{"compound": "rhombohedral ZnCdSn2O6", "space_group": "R3", "method": "SCAN", "calculated band gap [eV]": 2.0}
{"compound": "hexagonal KHfAsCl2", "space_group": "P-6m2", "method": "LDA (VWN)", "calculated band gap [eV]": 0.7}
{"compound": "monoclinic CdHgZn3Te5", "space_group": "Cm", "system": "+3% [001] uniaxial strain, lateral dimensions fixed", "method": "GGA-PBEsol", "calculated band gap [eV]": 0.4}
{"compound": "TaNbO5", "space_group": "Pm", "method": "revTPSS", "calculated band gap [eV]": 1.9}